Simulation summary

[r2SCAN-L] intermetallic Au7Ag5 in C2/m, monoclinic (remark: doubtful): electronic density of states near the Fermi level (within about 0.4 eV) = 0.251 states/eV per atom
[HISS] Sm3AlC in Pm-3m, neutral Al vacancy, 40-atom cell: electronic density of states near the Fermi level (within about 0.4 eV) = 0.360 states/eV per atom, spin polarisation near the Fermi level = 47.65 %, maximum local spin moment = 5.009 Bohr magnetons
[DFT (PBEsol)] samarium thallium sulfide SmTlS2 in R-3m, rhombohedral: electronic density of states near the Fermi level (within about 0.4 eV) = 1.873 states/eV per atom, spin polarisation near the Fermi level = 94.53 %, maximum local spin moment = 5.251 Bohr magnetons
[r2SCAN meta-GGA] hafnium titanium carbide HfTi4C5 in I4/m, tetragonal, neutral hafnium vacancy, 40-atom cell: electronic density of states near the Fermi level (within about 0.4 eV) = 0.213 states/eV per atom